Simulation summary

r2SCAN+D3(BJ) predicts that InAlS3 (R3m) (under biaxial strain of +2.25% in the (0001) plane, other dimensions fixed) has an energy relative to the unstrained cell of 10.64 meV/atom and a mean in-plane stress, positive in tension of 3.409 GPa.
revTPSS gives RuPtGaAl (F-43m) a density of states within about 0.2 eV of the Fermi level of 0.352 states/eV per atom and a mean Fermi velocity of 4.360 10⁵ m/s.
r2SCAN meta-GGA predicts that 2H-ScCuO2 (P63/mmc) (-3% uniaxial strain along [1-100], other dimensions held) has a lowest optical phonon at the zone centre (negative if imaginary) of 47.43 cm⁻¹, a mean electronic relative permittivity of 5.585 and a long-wavelength refractive index (mean over directions) of 2.363.
PET-OMat-S (machine-learned potential) gives IrNiSb (P4/nmm) (remark: without LO-TO splitting) a top optical phonon of 242 cm-1.